First-principles data

| Compound | Symmetry | System | Functional | Surface energy γ [J/m²] |
|---|---|---|---|---|
| Ag2S3 | Fdd2 | (131)-oriented surface | r2SCAN+rVV10 | 0.4 |